Within r2SCAN, Cu1 Ir2 O6 (P321, No. 150) is found to have a density of states at the Fermi energy including spin-orbit interaction of 0.64 per eV per atom and a cohesion energy calculated with SO coupling of 4.54 eV per atom.

Within HSE06, Li5Ni3Co2O10 (P-1) is found to have a maximum magnitude of the atomic-sphere moment μ(Ni) of 1.65 μ_B, a maximum magnitude of the atomic-sphere moment μ(Co) of 0.99 μ_B and a maximum magnitude of the atomic-sphere moment μ(O) of 0.11 μ_B.

Measurements on TiO2 (phase not stated) find a band gap of 3.2 eV. Within r2SCAN, TiO2 (Pbcn) is found to have a r2SCAN gap without SOC of 2.53 eV.

Au1 Cu1 Mg2 Sb2 (Pm, No. 6) was studied in r2SCAN, where its copper 3d occupation number per atom equals 9.8, its band center ε_3d − E_F of occupied Cu states equals -4.08 eV, its gold 5d occupation number per atom equals 9.7, its band center ε_5d − E_F of occupied Au states equals -6.09 eV, its antimony 5s occupation number per atom equals 1.8 and its band center ε_5s − E_F of occupied Sb states equals -10.31 eV.

Within r2SCAN, Pd5 Sb2 Se2 (C2/m, No. 12) is found to have a Pd-4d N(E_F) per eV per Pd atom of 0.31, a Sb-5s N(E_F) per eV per Sb atom of 0.079, a Sb-5p N(E_F) per eV per Sb atom of 0.46 and a Se-4p N(E_F) per eV per Se atom of 0.43.

Sr2CaTi3O9 (P4/mmm) was studied in r2SCAN, where its ⟨q_Bader⟩(Sr) equals 1.63 e, its ⟨q_Bader⟩(Ca) equals 1.65 e, its ⟨q_Bader⟩(Ti) equals 2.34 e and its ⟨q_Bader⟩(O) equals -1.33 e.

K4AgPu3S8 (C2/m) was studied in r2SCAN+rVV10, where its band center ε_5f − E_F of occupied Pu states equals -1.55 eV, its sulfur 3p occupation number per atom equals 4.7 and its band center ε_3p − E_F of occupied S states equals -2.60 eV.

Br6 Cd1 Sn2 (R-3m, No. 166) was studied in r2SCAN+rVV10, where its in-plane electron effective mass m*_ab equals 0.31 m0 and its electron effective mass along [001] equals 0.74 m0.

Ca2 Ge4 Mn1 Pt3 (P-4m2, No. 115) was studied in r2SCAN, where its μ_Mn equals 3.72 μ_B.

Ge1 Li1 Sb1 Te3 (P3m1, No. 156) was studied in r2SCAN shifted to the HSE06 gap with spin–orbit coupling, where its computed optical absorption onset relative to E_g equals 0.08 eV, its lowest photon energy with direct absorption coefficient α_dir ≥ 10 μm⁻¹ equals 1.29 eV, its absorption coefficient at 589 nm from direct transitions equals 90 per μm and its ideal solar cell efficiency for a 0.5 μm thick absorber with direct absorption only equals 21.7 %.

Within r2SCAN+rVV10, C12H13N3O (P-1) is found to have a ⟨q_Bader⟩(C) of 0.34 e, a ⟨q_Bader⟩(H) of 0.08 e, a ⟨q_Bader⟩(O) of -1.22 e and a ⟨q_Bader⟩(N) of -1.29 e.

Within r2SCAN, Cu6MnCm4S10 (P-1) is found to have a ⟨q_Bader⟩(Cu) of 0.47 e, a ⟨q_Bader⟩(Mn) of 1.26 e, a mean net Bader charge per curium atom of 1.84 e and a ⟨q_Bader⟩(S) of -1.14 e.